Computed values

clean C54-TiSi2(001), N atom (in C8H24N4Ta; bonded to 2 C and Ta, and to Ti of the surface; one of 2 alike) of reacted Ta(NMe2)5 (split into C8H24N4Ta (on Si and Ti) and C2H6N (on Ti)), at a coverage of 0.64/nm²
functional: r2SCAN ΔSCF on r2SCAN+rVV10 geometries
remark: not checked against measurements; the thin slab distorts; the surface is metastable, as it has a lower form; other products may be lower
core-level N 1s binding-energy shift (relative to N bonded to 2 C and Ta in gaseous Ta(NMe2)5, a mean over 5 such atoms, after adding the adsorbate-free surface's work function): -0.86 eV
initial-state part of the N 1s shift (relative to N bonded to 2 C and Ta in gaseous Ta(NMe2)5, a mean over 5 such atoms, after adding the adsorbate-free surface's work function): 1.04 eV
final-state (screening) part of the N 1s shift (relative to N bonded to 2 C and Ta in gaseous Ta(NMe2)5, a mean over 5 such atoms, after adding the adsorbate-free surface's work function): -1.90 eV

4H-silicon carbide in P63mc, no. 186, N–S complex (N(i)–S(C)), 4H polytype, charge -1, on the C site with 4 Si at 1.88 to 1.90 Å, atom: N with 4 Si at 1.76 to 1.82 Å, part of the defect
functional: r2SCAN ΔSCF
remark: such values missed their lab check
core-level N 1s binding-energy shift (relative to N on C's site at charge +1): -4.96 eV
initial-state part of the N 1s shift (relative to N on C's site at charge +1): -5.20 eV
final-state (screening) part of the N 1s shift (relative to N on C's site at charge +1): 0.24 eV

2×1-reconstructed Si(100) slab with both atoms of every dimer singly F-terminated, N atom (in C2H6N; bonded to 2 C, and to Si of the surface) of reacted HfCp(NMe2)3 (split into C9H17FHfN2 (with F from the slab, with no bond to the surface) and C2H6N (on Si)), at a coverage of 0.85/nm²
functional: PBEsol ΔSCF on r2SCAN+rVV10 geometries
remark: not checked against measurements; other products may be lower
core-level N 1s binding-energy shift (relative to N bonded to 2 C and Hf in gaseous HfCp(NMe2)3, a mean over 3 such atoms): 1.01 eV

α-cristobalite SiO2(101) with 4.9 single silanols per nm², N atom (in C10H26MoN3O; bonded to H, C and Mo) of the adsorbed product of the step O-Mo(NtBu)2(NMe2)* + H2O → O-Mo(NtBu)(NHtBu)(NMe2)(OH)* (earlier: Mo(NtBu)2(NMe2)2 binds at O-H and loses NMe2 as HNMe2), coverage 0.61 per nm²
functional: PBEsol ΔSCF on r2SCAN+rVV10 geometries
remark: not checked against measurements; the product may have lower forms
core-level N 1s binding-energy shift (relative to N bonded to C and Mo in gaseous Mo(NtBu)2(NMe2)2): 1.55 eV

a-InGaZnO4 with OH coverage of 6.9 nm⁻², N atom (in C6H18N3Ta; bonded to 2 C and Ta; N-C 1.46 Å, N-Ta 1.94 Å) of the adsorbed product of the step O-H* + O-Ta(NMe2)4* → (O)2Ta(NMe2)3* + HNMe2 (earlier: Ta(NMe2)5 binds at O-H and loses NMe2 as HNMe2), at a coverage of 0.86/nm²
functional: HSE06 ΔSCF on r2SCAN+rVV10 geometries
remark: not checked against measurements; one small patch, and a learned potential made the glass; the surface is metastable, as it has a lower form; the product may have lower forms
core-level N 1s binding-energy shift (relative to N bonded to 2 C and Ta in gaseous Ta(NMe2)5, a mean over 5 such atoms): 1.11 eV

bare diamond(100) with an (2×1) reconstruction of symmetric dimers, N atom (in C8H23HfN4; bonded to 2 C and Hf; N-C 1.45 to 1.46 Å, N-Hf 2.07 Å; one of 2 alike) of reacted Hf(NMe2)4 (split into C8H23HfN4 (on C) and H (on C)), at a coverage of 0.99/nm²
functional: PBEsol ΔSCF on r2SCAN+rVV10 geometries
remark: not checked against measurements; other products may be lower
core-level N 1s binding-energy shift (relative to N bonded to 2 C and Hf in gaseous Hf(NMe2)4): -0.24 eV

β-Si3N4 (0001) with surface densities of 6.0 nm⁻² for NH2 and 6.0 nm⁻² for NH, N atom (in NH; bonded to H, and to N of the surface; accepting an H bond from N) of reacted atomic N (turned into NH (with H from the slab, on N)), at a coverage of 0.67/nm²
functional: HSE06 ΔSCF on r2SCAN+rVV10 geometries
remark: not checked against measurements; other products may be lower; less sure, as electrons probably drifted into a level that the hole pulls down; about the mean of a spin-split line
core-level N 1s binding-energy shift (relative to N bonded to 3 H in gaseous NH3): -2.78 eV

hydroxylated monoclinic HfO2(-111) surface (2.3 terminal OH/nm², 2.3 bridging OH/nm²), N atom (in C8H24N4Ta; bonded to 2 C and Ta; one of 3 alike) of the adsorbed product of the step O-H* + Ta(NMe2)5 → O-Ta(NMe2)4* + HNMe2, at a coverage of 0.76/nm²
functional: PBEsol ΔSCF on r2SCAN+rVV10 geometries
remark: not checked against measurements; the product may have lower forms
core-level N 1s binding-energy shift (relative to N bonded to 2 C and Ta in gaseous Ta(NMe2)5, a mean over 5 such atoms): 0.09 eV

bare cubic TaN(100), distorted, N atom (bonded to 2 H and N, and to Ta of the surface; one of 2 alike) of intact adsorbed N2H4, coverage 0.65 per nm²
functional: RPBE ΔSCF on r2SCAN+rVV10 geometries
remark: not checked against measurements; the thin slab distorts; the surface is metastable, as it has a lower form; the slab is probably too thin, so it may be 0.4 eV off
core-level N 1s binding-energy shift (relative to N bonded to 2 H and N in gaseous N2H4, after adding the adsorbate-free surface's work function): -1.05 eV

amorphous Al2O3 with 7.2 OH per nm², N atom (bonded to 2 H and C, and to Al of the surface) of intact adsorbed EtNH2, coverage 0.90 per nm²
functional: HSE06 ΔSCF on r2SCAN+rVV10 geometries
remark: not checked against measurements; one small patch, and a learned potential made the glass; the surface is metastable, as it has a lower form
core-level N 1s binding-energy shift (relative to N bonded to 2 H and C in gaseous EtNH2): 1.18 eV

SiO2 on the polar faces of GaN, N atom (bonded to 1 Si at 1.68 Å and 3 Ga at 1.98 to 2.04 Å; bonded to the added Si; 1.5 Å into the GaN from the interface at the Ga face (0001) of GaN) at a Ga dangling bond (backed by three N) with Si in place of the Ga (charge +2; 1.3 Å into the GaN from the interface at the Ga face (0001) of GaN) in a stack
functional: r2SCAN ΔSCF on HSE06 geometries
remark: atoms' shifts narrowly missed their lab check; one small model of the interface
core-level N 1s binding-energy shift (relative to the same atom without the defect): 2.00 eV

clean hexagonal La2O3(0001), N atom (bonded to 2 O and La of the surface) of reacted NF3 (split into NO (with O from the slab, on La and O) and 3 × F (on La)), at a coverage of 0.83/nm²
functional: PBEsol ΔSCF on r2SCAN+rVV10 geometries
remark: not checked against measurements; other products may be lower; a little less sure, as it converged slowly
core-level N 1s binding-energy shift (relative to N bonded to 3 F in gaseous NF3): -6.96 eV

bare InP(110), N atom (bonded to 2 C and Si, and to In of the surface) of intact adsorbed SiMe3(NMe2), coverage 0.68 per nm²
functional: PBEsol ΔSCF on r2SCAN+rVV10 geometries
remark: not checked against measurements
core-level N 1s binding-energy shift (relative to N bonded to 2 C and Si in gaseous SiMe3(NMe2)): 0.38 eV

bare GaN (10-10) substrate, N atom (in C6H16NSi; bonded to 2 C and Si, and to Ga of the surface) of reacted SiH3(NiPr2) (split into C6H16NSi (on Ga and N) and H (on Ga)), at a coverage of 1.01/nm²
functional: HSE06 ΔSCF on r2SCAN+rVV10 geometries
remark: not checked against measurements; other products may be lower
core-level N 1s binding-energy shift (relative to N bonded to 2 C and Si in gaseous SiH3(NiPr2)): 0.79 eV

bare Ta(110), N atom (in C6H18N3Si; bonded to 2 C and Si) of reacted SiH(NMe2)3 (split into C6H18N3Si (on Ta) and H (on Ta)), coverage 0.81 per nm²
functional: r2SCAN ΔSCF on r2SCAN+rVV10 geometries
remark: not checked against measurements; other products may be lower
core-level N 1s binding-energy shift (relative to N bonded to 2 C and Si in gaseous SiH(NMe2)3, after adding the adsorbate-free surface's work function): -0.35 eV
initial-state part of the N 1s shift (relative to N bonded to 2 C and Si in gaseous SiH(NMe2)3, after adding the adsorbate-free surface's work function): 1.54 eV
final-state (screening) part of the N 1s shift (relative to N bonded to 2 C and Si in gaseous SiH(NMe2)3, after adding the adsorbate-free surface's work function): -1.89 eV

wurtzite aluminum nitride in P63mc, no. 186, H–Ca complex (H(i)–Ca(Al)), charge 0, atom: N with 1 H at 1.02 Å, 3 Al at 1.93 to 1.94 Å and 1 Ca at 2.23 Å, 1.0 Å from the defect
functional: PBEsol ΔSCF on r2SCAN geometries
remark: such values missed their lab check
core-level N 1s binding-energy shift (relative to the perfect crystal): 1.19 eV